Crystal & Space group & Case & Functional & Incompressibility [GPa] \\
\hline
MgCd4STe4 & I-4m2 & on the lattice of MgHg4STe4 & SevenNet-l3i5 (machine-learned potential) & 34 \\
MgCd₂O₃ & P3m1 & - & GGA-PBEsol & 107 \\
Al₂CS & P4̄m2 & - & PET-OMat-S (machine-learned potential) & 112 \\
Nb3W & Immm & - & GGA-PBEsol & 211 \\